Formula & Symmetry & System & Theory & Work function φ [eV] \\
\hline
Ti3Nb2C5 & C2/m, no. 12 & (1 0 1) slab & DFT-r2SCAN & 3.82 \\
PtTa11N12 & R32, no. 155 & (10-10) slab & DFT-r2SCAN & 4.62 \\